DFT results

| Compound | Symmetry | Theory | Result |
|---|---|---|---|
| Ac6 Cr1 Ge2 S14 | P1 | r2SCAN+rVV10 | average net Bader charge per Cr atom 1.18 e; average net Bader charge per Ac atom 2.10 e; average net Bader charge per Ge atom 1.44 e; average net Bader charge per S atom -1.19 e |
| Fe1 Ta3 | Pm-3n | r2SCAN | intensity reflection coefficient at 450 nm 64 %; intensity reflection coefficient at 550 nm 66 %; intensity reflection coefficient at 633 nm 69 %; intensity reflection coefficient at 650 nm 69 % |
| Fe1 Mn2 O24 P6 V3 | P1 | HSE06 | calculated minimum direct band gap 1.82 eV |
| C1 Co1 Y1 | P4_2/mmc | r2SCAN | EFG Vzz (Y) -4.45 ×10²¹ V/m²; EFG asymmetry parameter η at the Y site 0.07; EFG Vzz (Co) -11.8 ×10²¹ V/m²; EFG asymmetry parameter η at the Co site 0.08; abs(CQ) for Co 120 MHz; highest Co NQR frequency 25.7 MHz |
| Ca3 Cu6 P5 | Pmmn | r2SCAN | average net Bader charge per Ca atom 1.41 e; average net Bader charge per Cu atom 0.14 e; average net Bader charge per P atom -1.01 e |
| Al2 Hf1 Ni9 | P4/mmm | r2SCAN | DOS at the Fermi level (SOC included) 0.58 per eV per atom; cohesive energy with SOC 4.97 eV per atom |
| Fe5 Rh1 Ta6 | Immm | r2SCAN | average net Bader charge per Ta atom 0.88 e; average net Bader charge per Fe atom -0.75 e; average net Bader charge per Rh atom -1.54 e |
| RbFeTe2 | C2/c | r2SCAN+rVV10 shifted to the HSE06 gap | calculated optical absorption onset relative to Eg 0.17 eV; energy at which direct absorption first reaches 10 per micrometre 1.81 eV; α_dir(589 nm) 36 per μm; ideal solar conversion efficiency of a 0.5 micron thick PV cell without phonon-assisted absorption 26.9 % |
| Sb3 Y3 Zr2 | P6_3/mcm | r2SCAN+rVV10 | single-crystal elastic constant C11 169 GPa; single-crystal elastic constant C12 69.4 GPa; single-crystal elastic constant C13 32.3 GPa; single-crystal elastic constant C33 193 GPa; single-crystal elastic constant C44 44.7 GPa |
| Al1 C1 Mg1 | R-3m | r2SCAN+rVV10 | electronic density of states at the Fermi level N(EF) 0.072 per eV per atom |
| Sc5TiZn6 | Cmmm | r2SCAN | electronic density of states at the Fermi level N(EF) 0.65 per eV per atom |
| ordered Mg1.5Zn3.5Au | R-3m | r2SCAN | CIE 1976 lightness 90; a* (CIELAB colour) -1; b* 0.00; CIELAB chroma C* 1 |
| Hf8 In1 | I4/mmm | r2SCAN | average net Bader charge per Hf atom 0.19 e; average net Bader charge per In atom -1.35 e |
| Li4 O8 Pb3 | R-3m | HSE06 | calculated minimum direct band gap 2.37 eV; calculated energy gap including spin-orbit interaction 2.38 eV; calculated smallest direct gap including spin–orbit coupling (SOC) 2.38 eV |
| BaMg2Ga | Cmcm | r2SCAN | abs(CQ) for Mg 5.07 MHz; highest Mg NQR frequency 1.52 MHz; EFG Vzz (Ga) -1.93 ×10²¹ V/m²; EFG asymmetry parameter η at the Ga site 0.15; abs(CQ) for Ga 7.97 MHz; highest Ga NQR frequency 4.00 MHz |
| Ca1 Ga1 Si1 | P6_3/mmc | r2SCAN | gallium 4s occupation number per atom 1.1; occupied Ga 4s band center relative to the Fermi level -7.87 eV; gallium 4p occupation number per atom 2.7; occupied Ga 4p band center relative to the Fermi level -3.64 eV; silicon 3p occupation number per atom 3.3; occupied Si 3p band center relative to the Fermi level -3.38 eV |